r2SCAN+rVV10 predicts that the band of the O-H stretch of OH bonded to two Hf (2 modes per cell) at the reacting site after the step O-H* + O-HfCl3* → (O)2HfCl2* + HCl (earlier: HfCl4 binds at O-H and loses Cl as HCl; one surface proton had also moved) on hydroxylated monoclinic HfO₂(001) slab carrying 7.6 bridging OH groups per square nanometer (1.1 nm² cell) (remark: such values missed their lab check in r2SCAN+rVV10; the product may have lower forms) has a mean harmonic wavenumber weighted by IR intensity of 3822 cm-1, an anharmonic wavenumber estimated from a Morse potential of 3635 cm-1 and a harmonic frequency with H replaced by D of 2782 cm-1.

PBEsol gives the band of the Si-O stretch of OH bonded to Hf and Si (one mode per cell) at the reacting site after the step O-Hf(C5H5)(OH)2* + H2O → O-Hf(OH)3* + CpH (earlier: HfCp(NMe2)3 binds at O-H and loses NMe2 as HNMe2, then H2O replaces the grafted group's NMe2 with OH, releasing HNMe2 (twice)) on hydroxylated α-cristobalite SiO₂(101) (single silanols, 4.9 OH/nm²) (1.6 nm² cell) (remark: such values missed their lab check in r2SCAN+rVV10; the product may have lower forms) a harmonic vibrational frequency of 885 cm-1.

r2SCAN+rVV10 predicts that the band of the umbrella of CH3 bonded to N (4 modes per cell) at the reacting site before the step N-Hf(NH2)(NMe2)2* + NH3 → N-Hf(NH2)2(NMe2)* + HNMe2 (earlier: Hf(NMe2)4 binds at N-H and loses NMe2 as HNMe2, then NH3 replaces the grafted group's NMe2 with NH2, releasing HNMe2) on β-Si₃N₄(0001) with 6.0 NH₂/nm² and 6.0 NH/nm² (1.5 nm² cell) (remark: such values missed their lab check in r2SCAN+rVV10) has a mean harmonic wavenumber weighted by IR intensity of 1438 cm-1 and a harmonic frequency with H replaced by D of 1094 cm-1.

rev-vdW-DF2 gives the band of the N-C stretch of CH2 bonded to C and N (mixed with the C-C stretch of CH3 bonded to C; the lower in wavenumber of 2 such; one mode per cell) at the reacting site after the step Si-H* + Hf(NEt2)4 → Si-Hf(NEt2)3* + HNEt2 on H-terminated Si(100)-(2×1) (one H per dimer atom) (1.2 nm² cell) (remark: the product may have lower forms) a harmonic vibrational frequency of 850 cm-1.

PBEsol predicts that the band of the bend of OH bonded to two Al (mixed with the symmetric N-C stretch of CH3 bonded to N; rock of CH3 bonded to N; the higher in wavenumber of 2 such; one mode per cell) at the reacting site before the step O-H* + O-SiMe2(NMe2)* → (O)2SiMe2* + HNMe2 (earlier: SiMe2(NMe2)2 binds at O-H and loses NMe2 as HNMe2) on hydroxyl-terminated α-Al₂O₃(0001) (15.3 μ-OH/nm²) (1.4 nm² cell) (remark: such values missed their lab check in r2SCAN+rVV10) has a harmonic vibrational frequency of 1024 cm-1.

rev-vdW-DF2 gives the band of the O-C stretch of CH3 bonded to O (one mode per cell) at the reacting site before the step OMe* → H2C=O* + H* (earlier: OMe is adsorbed alone) on adsorbate-free Mo(110) (1.1 nm² cell) (remark: such values missed their lab check in r2SCAN+rVV10) a harmonic vibrational frequency of 973 cm-1.

rev-vdW-DF2 gives the band of the bend of OH bonded to Ga (mixed with the bend of OH bonded to two Zn; the higher in wavenumber of 2 such; one mode per cell) at the reacting site after the step O-HfCl3* + H2O → O-HfCl2(OH)* + HCl (earlier: HfCl4 binds at O-H and loses Cl as HCl) on a-InGaZnO₄ (6.9 OH/nm²) (1.2 nm² cell) (remark: such values missed their lab check in r2SCAN+rVV10; one small patch, and a learned potential made the glass; other bonds also changed, which the equation doesn't show; the product may have lower forms) a harmonic vibrational frequency of 986 cm-1.

RPBE at r2SCAN's lattice gives C on O's site next to Si on Zr's site in monoclinic ZrO2 [P21/c] (charge -2, at a 4-fold site of O, C1 symmetry, local vibrational mode: the highest of 2, shared by the defect's Si and C) (remark: its lab check passed, but had no case like this; the structure may be metastable in r2SCAN) a harmonic frequency of 856 cm-1.

PBEsol predicts that the band of the Si-F stretch of F bonded to Ru and Si (mixed with the Si-F stretch of F bonded to Si; one mode per cell) at the reacting site before the step F* + SiF3* → SiF4 (earlier: SiF4 dissociates at its bond to F) on adsorbate-free Ru(0001) (1.0 nm² cell) (remark: such values missed their lab check in r2SCAN+rVV10) has a harmonic vibrational frequency of 694 cm-1.

RPBE at r2SCAN's lattice predicts that B on Ga's site next to a vacancy of Ga in wurtzite GaN [P63mc] (charge 0, C1 symmetry, local vibrational mode: the 3rd highest of 6, in a phonon gap) (remark: its lab check passed, but had no case like this; the ground state's spin is unsure) has a harmonic frequency of 478 cm-1.

RPBE at r2SCAN's lattice gives W on Hf's site next to interstitial H in HfZrO4 [Pc] (polar orthorhombic phase, Hf and Zr in alternate (001) planes, charge -1, C1 symmetry, local vibrational mode: the highest of 3, mainly a stretch of W-H) a harmonic frequency of 1867 cm-1.